Calculated properties

Ag8In2Ga (C2/m); MACE-MPA-0 (machine-learned potential); compression modulus: 72 GPa
lutetium scandium iridium oxide (LuSc$_{5}$IrO$_{12}$) (P1, no. 1); GGA-PBEsol; compression modulus: 170 GPa
calcium magnesium sulfide (Ca$_{3}$MgS$_{4}$) (Cmmm, no. 65); MACE-MPA-0 (machine-learned potential); compression modulus: 60 GPa
beryllium cadmium telluride (Be$_{4}$CdTe$_{5}$) (I$\bar{4}$m2, no. 119); PET-OMAD-S+D3(BJ) (machine-learned potential); compression modulus: 58 GPa
Co-Ru-Pt-Ni compound CoRu$_{2}$PtNi$_{3}$ (Imm2, no. 44); PET-OMat-S (machine-learned potential); compression modulus: 218 GPa
ZnGePAs (Cc, no. 9); PET-MAD-S 1.6 (machine-learned potential); compression modulus: 70 GPa
nickel indium tin antimonide (Ni$_{6}$In$_{2}$Sn$_{3}$Sb) (Pmm2, no. 25); PET-OMat-S (machine-learned potential); compression modulus: 115 GPa
In2AlGa2P4As (Cm); PET-OMAD-S (machine-learned potential); compression modulus: 70 GPa
Ba-Cu-Ga compound BaCu$_{2}$Ga$_{5}$ (Immm, no. 71); PET-OMat-S (machine-learned potential); compression modulus: 56 GPa
MoW$_{8}$Ir$_{3}$Pt$_{3}$Al$_{9}$ (P1, no. 1); PET-OMAD-S (machine-learned potential); compression modulus: 223 GPa
Cd$_{4}$HgSeTe$_{4}$ (Cm, no. 8); Stillinger-Weber (force field); compression modulus: 44 GPa
Mn-Al-Ga compound MnAl$_{2}$Ga (P4$_{2}$/mnm, no. 136); MACE-MPA-0 (machine-learned potential); compression modulus: 96 GPa
BiSb$_{5}$Se$_{9}$ (P31m, no. 157); PET-MAD-S 1.6+D3(BJ) (machine-learned potential); compression modulus: 34 GPa
LaPt2Ge (Cmcm); PET-OMat-S (machine-learned potential); compression modulus: 112 GPa
Cd$_{2}$ZnS$_{2}$Se (Cmc2$_{1}$, no. 36); GGA-PBEsol; compression modulus: 63 GPa
tantalum cobalt boride (TaCo$_{2}$B$_{4}$) (Immm, no. 71); GGA-PBEsol; compression modulus: 317 GPa
Tl2MnBr6 (Fm-3m); GGA-PBEsol; compression modulus: 21 GPa
Ca2Rh2Fe2As3P (C2); SevenNet-l3i5 (machine-learned potential); compression modulus: 82 GPa
CoPt5 (P4/mmm); GGA-PBEsol; compression modulus: 275 GPa
zirconium cobalt germanide (Zr$_{2}$CoGe) (Pmc2$_{1}$, no. 26); PET-OMat-S (machine-learned potential); compression modulus: 132 GPa
tin telluride (Sn$_{2}$Te$_{5}$) (C2/m, no. 12); GGA-PBEsol; compression modulus: 18 GPa
Nb-W-Pt-Al compound Nb$_{3}$WPt$_{2}$Al$_{6}$ (R3m, no. 160); r²SCAN; compression modulus: 189 GPa
Ag$_{4}$Te$_{3}$SeS$_{2}$ (Cm, no. 8); PET-OMat-S (machine-learned potential); compression modulus: 41 GPa
Y$_{2}$Cr$_{3}$FeCo$_{2}$C$_{2}$ (Fmmm, no. 69); PET-OMat-S (machine-learned potential) (remark: not the ground state); compression modulus: 134 GPa